Simulation summary

* HfMoSi (hafnium molybdenum silicide) [#62]: r2SCAN meta-GGA Hf-projected mean phonon frequency 128 cm-1, Mo-projected mean phonon frequency 205 cm-1, Si-projected mean phonon frequency 354 cm-1
* BaPbSi2O6 [#63]: r2SCAN meta-GGA Ba-projected mean phonon frequency 94 cm-1, Pb-projected mean phonon frequency 92 cm-1, Si-projected mean phonon frequency 594 cm-1, O-projected mean phonon frequency 467 cm-1
* tristrontium tungstate [#148]: r2SCAN meta-GGA Sr-projected mean phonon frequency 151 cm-1, W-projected mean phonon frequency 185 cm-1, O-projected mean phonon frequency 410 cm-1
* Ba2Zn2As3 (barium zinc arsenide) [#12]: r2SCAN+rVV10 average phonon frequency ⟨ω⟩ 123 cm-1, θD (from mean phonon frequency) 236 K, maximum phonon gap 21 cm-1, ZPVE 22.9 meV atom⁻¹, specific isochoric heat capacity cv at T = 298 K 0.268 J g⁻¹ K⁻¹
* WMoSe4 [P-6m2]: r2SCAN+rVV10 W-projected mean phonon frequency 168 cm-1, Mo-projected mean phonon frequency 234 cm-1, Se-projected mean phonon frequency 196 cm-1
* PrLuO3 perovskite: r2SCAN meta-GGA Pr-projected mean phonon frequency 135 cm-1, Lu-projected mean phonon frequency 143 cm-1, O-projected mean phonon frequency 382 cm-1
* lithium ammonium monofluorophosphate [#14]: r2SCAN+rVV10 Li-projected mean phonon frequency 441 cm-1, P-projected mean phonon frequency 636 cm-1, O-projected mean phonon frequency 497 cm-1, N-projected mean phonon frequency 628 cm-1, H-projected mean phonon frequency 1739 cm-1, F-projected mean phonon frequency 340 cm-1
* BaGeOF4 [#57]: r2SCAN meta-GGA Ba-projected mean phonon frequency 99 cm-1, Ge-projected mean phonon frequency 305 cm-1, O-projected mean phonon frequency 500 cm-1, F-projected mean phonon frequency 311 cm-1
* lead sulfide [#62]: r2SCAN+rVV10 Pb-projected mean phonon frequency 63 cm-1, S-projected mean phonon frequency 186 cm-1
* Ca2YAgS4 (calcium yttrium silver sulfide) [#10]: r2SCAN meta-GGA Ag-projected mean phonon frequency 38 cm-1, Ca-projected mean phonon frequency 185 cm-1, Y-projected mean phonon frequency 139 cm-1, S-projected mean phonon frequency 214 cm-1
* TiVO4 (titanium vanadium oxide) [#31]: r2SCAN+U Ti-projected mean phonon frequency 304 cm-1, V-projected mean phonon frequency 320 cm-1, O-projected mean phonon frequency 444 cm-1
* Nd3CuSiS7 [P63]: r2SCAN meta-GGA Nd-projected mean phonon frequency 109 cm-1, Cu-projected mean phonon frequency 143 cm-1, Si-projected mean phonon frequency 396 cm-1, S-projected mean phonon frequency 250 cm-1
* CuGaSeS [Cc]: r2SCAN meta-GGA Cu-projected mean phonon frequency 119 cm-1, Ga-projected mean phonon frequency 177 cm-1, Se-projected mean phonon frequency 167 cm-1, S-projected mean phonon frequency 280 cm-1
* tetragonal TlSe [I4/mcm]: r2SCAN+rVV10 average phonon frequency ⟨ω⟩ 88 cm-1, θD (from mean phonon frequency) 169 K, maximum phonon gap 32 cm-1, ZPVE 16.4 meV atom⁻¹, specific isochoric heat capacity cv at T = 298 K 0.173 J g⁻¹ K⁻¹; vs experiment: Debye temperature 180 K (tetragonal)
* MgGaON [#29]: r2SCAN meta-GGA Mg-projected mean phonon frequency 350 cm-1, Ga-projected mean phonon frequency 241 cm-1, O-projected mean phonon frequency 447 cm-1, N-projected mean phonon frequency 590 cm-1
* BaNdCuO2(BO3) [#100]: r2SCAN meta-GGA Ba-projected mean phonon frequency 102 cm-1, Nd-projected mean phonon frequency 142 cm-1, Cu-projected mean phonon frequency 216 cm-1, B-projected mean phonon frequency 881 cm-1, O-projected mean phonon frequency 419 cm-1
* kyawthuite (BiSbO4) [C2/c]: r2SCAN meta-GGA Bi-projected mean phonon frequency 109 cm-1, Sb-projected mean phonon frequency 239 cm-1, O-projected mean phonon frequency 440 cm-1
* CuNiFe4O8 (copper nickel iron oxide) [#12]: r2SCAN+U Cu-projected mean phonon frequency 212 cm-1, Ni-projected mean phonon frequency 229 cm-1, Fe-projected mean phonon frequency 255 cm-1, O-projected mean phonon frequency 438 cm-1
* LaUO2Cl2 [#99]: r2SCAN+U La-projected mean phonon frequency 137 cm-1, U-projected mean phonon frequency 100 cm-1, O-projected mean phonon frequency 365 cm-1, Cl-projected mean phonon frequency 158 cm-1
* CaCu3O4 (calcium copper oxide) [#223]: r2SCAN meta-GGA Ca-projected mean phonon frequency 247 cm-1, Cu-projected mean phonon frequency 215 cm-1, O-projected mean phonon frequency 417 cm-1
* Ca6SnO8 (calcium tin oxide) [#225]: r2SCAN meta-GGA Ca-projected mean phonon frequency 234 cm-1, Sn-projected mean phonon frequency 208 cm-1, O-projected mean phonon frequency 381 cm-1
* LaPO4 [P21/c]: r2SCAN meta-GGA La-projected mean phonon frequency 134 cm-1, P-projected mean phonon frequency 642 cm-1, O-projected mean phonon frequency 493 cm-1
* La2Cu2O2SeS [#99]: r2SCAN meta-GGA La-projected mean phonon frequency 136 cm-1, Cu-projected mean phonon frequency 87 cm-1, O-projected mean phonon frequency 380 cm-1, Se-projected mean phonon frequency 137 cm-1, S-projected mean phonon frequency 218 cm-1
* Bi2MgHfO6 (bismuth magnesium hafnium oxide) [#146]: r2SCAN meta-GGA Bi-projected mean phonon frequency 100 cm-1, Mg-projected mean phonon frequency 311 cm-1, Hf-projected mean phonon frequency 158 cm-1, O-projected mean phonon frequency 388 cm-1